* interstitial C at the Σ7 (321)[-111] symmetric tilt grain boundary in CsCl-type RuAl, 1.0 solute atoms per nm²: PBEsol (remark: not checked against measurements) ΔE_seg, most stable site, referenced to the like site in bulk RuAl (negative for binding) -1.22 eV